[AM05] RbC (space group Pnma, No. 62), (010) slab, 9.4 Å film (remark: doubtful: it includes the strain energy of another functional's geometry): surface energy = 0.26 J m⁻²
[AM05] Zr3O (space group P6_322, No. 182): DOS within ~0.4 eV of E_F = 0.709 states/eV per atom